First-principles data

[r2SCAN] hexagonal AgCaSb (#186): heat of formation = -0.80 eV per atom
[HSE06] Ca3PbS4 (R-3m): calculated Eg (direct) = 2.99 eV, calculated density = 3.93 g cm⁻³, decomposition energy (negative if stable) = 13 meV atom⁻¹
[r2SCAN] BaMn2Bi2 (P-3m1): volume = 32.2 A^3/atom
[r2SCAN] tetragonal UBaNa2OS4 (#83): heat of formation = -1.86 eV per atom
[r2SCAN] tetragonal Y4SrAs4 (#139): max. atomic moment = 0.05 Bohr magnetons, saturation magnetization = 0.02 T, magnitude of the spin polarization at the Fermi level = 45 %
[r2SCAN] tetragonal RhSmP (#109): volume = 19.2 A^3/atom
[r²SCAN+rVV10, averaged at 300 K] CdI2-type MnI2: average hole effective mass = 2.10 m0
[r²SCAN+rVV10] monoclinic LiCl3 (#12): calculated density = 2.21 g cm⁻³, cohesive energy = 2.49 eV per atom
[r2SCAN] orthorhombic MnLiS2 (#59): calculated density = 3.19 g cm⁻³, decomposition energy (negative if stable) = 8 meV atom⁻¹, cohesive energy = 3.84 eV per atom
[r2SCAN] rhombohedral AlOs3La2 (#166) (remark: the magnetic order is undecided): total magnetic moment per atom = 0.24 μ_B/atom
[HSE06] RbAlO2 (Fd-3m): calculated band gap Eg = 5.07 eV
[r²SCAN+rVV10] LiSbS2 (P21/m): volume = 22.5 A^3/atom